Computed values

When Cl6Hg2In2Zr [C2/m] is calculated with r2SCAN+rVV10, the theoretical energy gap is 1.20 eV.

When PdPt3 [I4/mmm] is calculated with r²SCAN, the magnetic moment is 0.36 μB per atom.